DFT results

Within HSE06 (partly with r2SCAN force constants) + T-matrix and Boltzmann transport, interstitial B in diamond cubic Si (space group Fd-3m) (charge -1, no free-carrier scattering, 1e20 defects/cm³) (remark: the same calculation in r2SCAN missed its lab check on dopants that give free carriers; rough, as its electronic state depends on the k-points) is found to have an average defect scattering rate of 1 THz phonons from the force-constant difference alone of 0.29 ns⁻¹, an average defect scattering rate of 1.5 THz phonons from the force-constant difference alone of 1.8 ns⁻¹, an average defect scattering rate of 2 THz phonons from the force-constant difference alone of 8.1 ns⁻¹, an average defect scattering rate of 3 THz phonons from the force-constant difference alone of 120 ns⁻¹, an average defect scattering rate of 4 THz phonons from the force-constant difference alone of 140 ns⁻¹ and an average defect scattering rate of 6 THz phonons from the force-constant difference alone of 120 ns⁻¹.
Within transition-state theory on r2SCAN+rVV10, the reaction O-Cr(C5H5)* + H2O → O-Cr(OH)* + CpH (co-reactant's ligand exchange; following O-H* + CrCp2 → O-Cr(C5H5)* + CpH; the grafted Cr is bonded to one O and one OH of the surface) on α-cristobalite SiO2(101) with 4.9 single Si-OH groups per nm² (periodic surface cell, 1.63 nm²) (remark: this method missed its lab check on barriers; a lower path may exist; the products lie above the transition state) is found to have a log k (base 10, s⁻¹) referenced to the adsorbed state, T = 300 °C of 4.6 and a log k (base 10, s⁻¹) referenced to the adsorbed state, T = 400 °C of 5.6.